Computed values

Cd2Ni3Co3C2 in #99 by LDA (remark: doubtful) → V/N 11 Å^3/atom